Computed values

Ti6VBi (space group Amm2) | r2SCAN | magnitude of the spin contribution to the vanadium magnetic moment in the presence of SOC 1.96 μ_B
MgRh2Al2 (space group P4/mbm) | r2SCAN | modulus of rigidity (G) 61.3 GPa | elastic modulus (E) 162 GPa | Poisson's ratio σ 0.32 | crystal density 6.40 g cm⁻³ | bulk modulus B 154 GPa | universal anisotropy factor A_U 2.5